an InAs0.3125P0.6875/Hg0.0625Cd0.9375S heterostructure, coherently strained to (110)-oriented InP was studied in HSE06 + spin-orbit coupling (remark: this method failed a lab check: barrier for electrons), where its electron barrier from the first layer into the second equals -0.148 eV. Within r2SCAN+rVV10, KBr(001) with a La(111) overlayer (remark: this method failed a lab check: a work of adhesion's change between two substrates) is found to have a work of separation of 0.40 J/m², a work of adhesion (at most twice the metal's surface energy) of 0.40 J/m² and a contact angle of 122 degrees.